Computed values

r²SCAN predicts that an As dopant on an Al site (site 2 of 2) in Al4C5Zr2 (space group R-3m, rhombohedral) (on 1 of 12 sublattice sites) has a lattice parameter a of 3.334 Å, a unit cell dimension c of 41.19 Å, a ⟨d⟩ from the doped site to its 4 NNs of 1.991 Å and a change in cell volume per atom of -0.115 %.
r²SCAN predicts that a Zn dopant on a Pd site in Cu3Au-type Pd3Sn (on 1 of 24 sublattice sites) has a lattice parameter a of 4.000 Å, a ⟨d⟩ from the doped site to its 12 NNs of 2.810 Å and a change in cell volume per atom of -0.177 %.
r²SCAN predicts that an Al dopant on an In site in InNi4Zr (space group F-43m, cubic) (on 1 of 4 sublattice sites) has a lattice parameter a of 6.830 Å, a ⟨d⟩ from the doped site to its 16 NNs of 2.831 Å and a change in cell volume per atom of -1.341 %.
r²SCAN predicts that a Pb dopant on an Ag site in 3R-AgGaO2 (on 1 of 7 sublattice sites) has a lattice parameter a of 2.989 Å, a unit cell dimension c of 18.99 Å, a ⟨d⟩ from the doped site to its 2 NNs of 2.323 Å and a change in cell volume per atom of 2.326 %.
rVV10 predicts that a vanadium dopant on a Ta site in S2Ta (space group R-3m, rhombohedral) (on 1 of 8 sublattice sites) has a lattice parameter a of 3.409 Å, a unit cell dimension c of 35.89 Å, a ⟨d⟩ from the doped site to its 6 NNs of 2.447 Å and a change in cell volume per atom of -0.595 %.
r²SCAN gives Hf substituting for Ba in tetragonal BaO2 (space group I4/mmm) (1 in 16) a lattice parameter a of 3.788 Å, a unit cell dimension c of 6.927 Å and a change in cell volume per atom of -0.135 %.
r²SCAN predicts that Sc4SeTe4 (space group C2/m, monoclinic) has a lattice parameter a of 13.56 Å, a b-axis lattice constant of 4.055 Å, a unit cell dimension c of 10.02 Å, a crystallographic density D_x of 5.360 g/cm^3, a ⟨d_NN⟩ of 2.827 Å and a β angle of the conventional unit cell of 120.1 degrees.
r²SCAN gives an As dopant on a Si site in HfNi2Si2 (space group I4/mmm, tetragonal) (on 1 of 18 sublattice sites) a lattice parameter a of 3.733 Å, a unit cell dimension c of 9.618 Å, a ⟨d⟩ from the doped site to its 5 NNs of 2.313 Å and a change in cell volume per atom of 0.441 %.
When ZnIn2Se4 (defect chalcopyrite, I-4) is measured, the density is 5.44 g/cm³. GGA-PBEsol gives ZnIn2Se4 (space group P-42m) a lattice parameter a of 5.744 Å, a unit cell dimension c of 5.634 Å, a crystallographic density D_x of 5.457 g/cm^3, a ⟨d_NN⟩ of 2.504 Å and a mean bond length at the Se site for 3-fold coordination of 2.557 Å.
r²SCAN predicts that CoPdV6 (space group Pm-3, cubic) has a lattice parameter a of 4.707 Å.
r²SCAN gives KB2TaO6 (space group Pmn21) a lattice parameter a of 7.429 Å, a b-axis lattice constant of 3.910 Å and a unit cell dimension c of 9.285 Å.
r²SCAN predicts that Ga substituting for Ir in IrAl3 (space group P63/mmc) (25% Ga) has a lattice parameter a of 4.333 Å, a unit cell dimension c of 7.667 Å, a ⟨d⟩ from the doped site to its 11 NNs of 2.712 Å and a change in cell volume per atom of 1.898 %.
GGA-PBEsol gives a Cd dopant on a Sr site in tetragonal CuO2Sr (on 1 of 8 sublattice sites) a lattice parameter a of 3.877 Å, a unit cell dimension c of 3.384 Å, a ⟨d⟩ from the doped site to its 8 NNs of 2.516 Å and a change in cell volume per atom of -1.548 %.
r²SCAN predicts that F substituting for O (next to 2 Al and 1 Pt) in PtAlO4 (space group I41md) (1 in 16) has a lattice parameter a of 6.301 Å, a unit cell dimension c of 5.989 Å, a ⟨d⟩ from the doped site to its 3 NNs of 2.017 Å and a change in cell volume per atom of 0.670 %.
r²SCAN predicts that a Cr dopant on a W site in As2W (space group C2/m, monoclinic) (on 1 of 12 sublattice sites) has a lattice parameter a of 9.090 Å, a b-axis lattice constant of 3.363 Å, a unit cell dimension c of 7.682 Å, a ⟨d⟩ from the doped site to its 11 NNs of 2.823 Å and a change in cell volume per atom of 0.031 %.
r²SCAN gives a Ga dopant on a Li site in ferroelectric LiO3Ta (on 1 of 8 sublattice sites) a lattice parameter a of 5.151 Å, a unit cell dimension c of 13.88 Å, a ⟨d⟩ from the doped site to its 6 NNs of 2.030 Å and a change in cell volume per atom of 1.178 %.